Compound & Symmetry & Functional & Result \\
\hline
Li2MgSiO4 & P21/c & r²SCAN & shortest Si–O bond length 1.63 Å; shortest Li–O bond length 1.92 Å; shortest Mg–O bond length 1.94 Å \\
monoclinic CuMgMn3O8 (copper magnesium manganese oxide) & C2/m & r2SCAN+U & opposite-spin valence band edge below the VBM 0.34 eV; energy of the other spin channel's band edge above the conduction band minimum 0.64 eV \\
antiperovskite SnCa$_3$O & - & r²SCAN & bandgap pressure coefficient α$_P$ -27.3 meV/GPa; calculated dE_g/d ln V 1.65 eV; calculated derivative of the smallest direct gap with respect to ln V 1.65 eV; bulk modulus (K) 60.4 GPa \\
RuAc$_2$O$_6$H & P2$_1$/c & r²SCAN & zz component of the H electric-field-gradient tensor in its principal axis system 0.37 ×10²¹ V/m²; H quadrupolar asymmetry parameter η$_Q$ 0.47; magnitude of e²qQ/h at the H site 0.025 MHz; highest H NQR frequency 0.022 MHz \\
Ca2Ir2Sn3 & C2/m & r²SCAN & resistivity × MFP, worst axis 29.7 ×10⁻¹⁶ Ω m² \\
Y2I2Cl & C2/m & r2SCAN with spin–orbit coupling & spin splitting ΔE$_{VB}$ 0.00 meV; spin-splitting coefficient α$_{VB}$ 0.00 eV Å; spin splitting of the conduction band 0.00 meV; conduction-band spin-splitting coefficient α 0.00 eV Å \\
In$_2$Pd$_3$Mg$_2$ & R-3m & r²SCAN & real part ε$_1$ of the complex permittivity for 633 nm light -13; imaginary part of the dielectric function at 633 nm 9.9 \\
Au$_4$SrSb & F-43m & r²SCAN & mean Bader charge on strontium atoms 1.45 e; mean Bader charge on gold atoms -0.34 e; mean Bader charge on antimony atoms -0.09 e \\
Sn$_6$Fe$_6$Dy & Cmcm & r²SCAN & mean Bader charge on dysprosium atoms 1.42 e; mean Bader charge on iron atoms 0.01 e; mean Bader charge on tin atoms -0.25 e \\
NiHfB$_3$ & Cmcm & r²SCAN & zz component of the Hf electric-field-gradient tensor in its principal axis system -8.23 ×10²¹ V/m²; Hf quadrupolar asymmetry parameter η$_Q$ 0.44; magnitude of e²qQ/h at the Hf site 671 MHz; highest Hf NQR frequency 141 MHz; zz component of the Ni electric-field-gradient tensor in its principal axis system 1.72 ×10²¹ V/m²; Ni quadrupolar asymmetry parameter η$_Q$ 0.72 \\
Ru$_6$HfSc$_5$ & Immm & r²SCAN & E$_{form}$ -0.6 eV per atom \\
Ga$_2$CaSb$_2$O$_7$ & R32 & HSE & calculated smallest direct band-gap energy E$_g$,dir 4.52 eV; calculated E$_g$ (with SOC) 4.25 eV; calculated SOC-corrected minimum direct gap 4.51 eV \\